Formula	Space group	Functional	Result
tetragonal SrNiSi3	I4mm	the RPA on the bulk modulus (on r2SCAN's orbitals)	RPA bulk modulus 94 GPa
tetragonal KBaBiO4	I4mm	AFQMC on the volume (with the RPA's size correction and r2SCAN's curve)	B_AFQMC 75.4 GPa; AFQMC equilibrium volume 17.03 Å3/atom
rhombohedral CuGeAsSe	R3m	r2SCAN	total magnetic moment per atom 0.00 μB/atom
CsCl-type ZrZn	-	derived from the RPA on formation and cohesion (on r2SCAN's orbitals)	RPA formation energy of the compound per Zn atom -0.61 eV
hexagonal SmGa2	P6/mmm	r2SCAN	G 64 GPa; Young's modulus 151 GPa
orthorhombic Zr3CuO	Cmcm	r2SCAN	G 69 GPa; Young's modulus 180 GPa
orthorhombic Cs2LiSb	Cmcm	r2SCAN+rVV10	E_form -0.63 eV per atom
rhombohedral Mg2InSbO6	R3	HSE06	calculated smallest direct gap 4.17 eV; calculated band gap with SOC 4.07 eV
YVO3	Pnma	r2SCAN+rVV10	bulk modulus B 204 GPa
rhombohedral Fe2Co2Ge	R-3m	r2SCAN	bulk modulus B 183 GPa
tetragonal In2BiSe	I41/amd	r2SCAN+rVV10	total magnetic moment per atom 0.00 μB/atom
monoclinic CuCdAlTe3	Cm	r2SCAN	V/N 29.8 Å3/atom